DFT results

At the DFT-HSE06 level, Ag3AlGa2O6 (space group C2/m) shows a volume per atom of 11.0 Å³ per atom.
At the DFT-PBEsol level, orthorhombic Al5As3Sb2 (space group Imm2, orthorhombic) (remark: doubtful) shows a static dielectric constant of 12.6.
At the DFT-PBEsol level, AcAg2BS4 (space group I222) shows a calculated VBM–CBM gap of 0.49 eV.
According to TPSS, cubic Ta2WNb (space group F-43m, cubic) has a near-Fermi-level density of states (DOS, window half-width ≈ 0.2 eV) of 1.046 states/eV per atom and a Fermi-surface average of v_F of 6.173 10⁵ m/s.
Experimentally, BiNbO4 (phase not stated) has a density of 7.297 g/cm³ (from XRD lattice parameters). According to DFT-r2SCAN, tetragonal BiNbO4 (space group I41/a, tetragonal) has an a-axis lattice constant of 5.322 Å, a lattice constant c of 11.34 Å, a theoretical density of 7.564 g/cm3 and an average nearest-neighbor distance of 1.966 Å.
At the LC-ωPBE level, Ba2LaNbO6 (space group C2/m) (+1% uniaxial strain along [100]) shows a lowest q = 0 optical phonon frequency ν_opt (minus sign if imaginary) of 43.24 cm^-1.
At the HSE06+D3 level, tetragonal VNO5 (space group P4/nmm, tetragonal) (remark: doubtful: two programs disagree under rVV10) shows a lattice constant c of 4.336 Å.
According to PET-OMat-S (machine-learned potential), tetragonal MgNiPdAl (space group I4/mmm, tetragonal) has a ΔH_f of -0.62 eV per atom.
At the mBEEF level, trigonal Ga3NPSb (space group P3m1, trigonal) shows a calculated VBM–CBM gap of 0.00 eV.
According to vdW-DF3-opt2, TiAgAl (space group Immm) has a calculated VBM–CBM gap of 0.00 eV.
At the DFT-r2SCAN level, ZrCuGa (space group P-6m2) shows an a-axis lattice constant of 4.163 Å, a lattice constant c of 6.597 Å, a theoretical density of 7.529 g/cm3 and an average nearest-neighbor distance of 2.561 Å.
At the DFT-PBEsol level, cubic MgTiRhTl (space group F-43m, cubic) shows a lowest q = 0 optical phonon frequency ν_opt (minus sign if imaginary) of 143.7 cm^-1 and a n_e − n_o of 0.000.